ordered Mg0.8Cd0.2O (I4/mmm, tetragonal)
functional: PBEsol+U
calculated E_gap: 1.38 eV

LuGaO3 (P63/mmc, hexagonal)
functional: vdW-DF2
atomic volume: 13.1 Å^3/atom